First-principles data

CaF₂(311) surface (space group Fm-3m), 8.2 Å thick
functional: r²SCAN+rVV10
ionization energy: 7.35 eV
measured: CaF2 (Fm-3m): ionisation energy 11.96 eV (printed as work function, Fermi energy plus half the gap)

BaPdO₃(11-20) surface (space group P6₃mc), 11.3 Å thick
functional: PBEsol
ionization energy: 4.84 eV